crystal, space group, theory, reflectance trough wavelength [nm], dip reflectance [%]
half-Heusler MnPdSb, -, DFT-r2SCAN, 690, 24
CaPtSi, P213, DFT-r2SCAN, 400, 47